crystal	space group	system	functional	result	experiment
Te$_{5}$S	No. 5	temperature: 300	r2SCAN+rVV10	lattice contribution to the c-axis thermal conductivity at 300 K from Boltzmann transport theory at the r2SCAN level 0.95 W/m-K	-
ZnBe$_{2}$Te$_{3}$	No. 36	temperature: 300	r2SCAN+rVV10	lattice contribution to the c-axis thermal conductivity at 300 K from Boltzmann transport theory at the r2SCAN level 19.75 W/m-K	-
MgAl$_{2}$O$_{4}$ spinel	-	temperature: 300	DFT-r2SCAN	lattice contribution to the c-axis thermal conductivity at 300 K from Boltzmann transport theory at the r2SCAN level 35.79 W/m-K; κ$_{lat}$/α$_{linear}$ (r2SCAN, 300 K) 6.29 MW/m	thermal conductivity 0.15 W/(cm K), or 15 W/(m K) (spinel, single crystal, 298 K)
Be6Ge2SiO12	P-1	temperature: 300	DFT-r2SCAN	lattice contribution to the c-axis thermal conductivity at 300 K from Boltzmann transport theory at the r2SCAN level 31.65 W/m-K	-
OsBeSi	I4mm	temperature: 300	r2SCAN+rVV10	lattice contribution to the c-axis thermal conductivity at 300 K from Boltzmann transport theory at the r2SCAN level 30.85 W/m-K	-
Cs$_{2}$PbSi	No. 88	temperature: 300	DFT-r2SCAN	lattice contribution to the c-axis thermal conductivity at 300 K from Boltzmann transport theory at the r2SCAN level 0.20 W/m-K	-
calcite-type AlBO$_{3}$	-	temperature: 300, grain: 20	DFT-r2SCAN	lattice contribution to the c-axis thermal conductivity at 300 K from Boltzmann transport theory at the r2SCAN level 42.56 W/m-K	-
TlScSe2	R-3m	temperature: 300	r2SCAN+rVV10	lattice contribution to the c-axis thermal conductivity at 300 K from Boltzmann transport theory at the r2SCAN level 1.38 W/m-K	-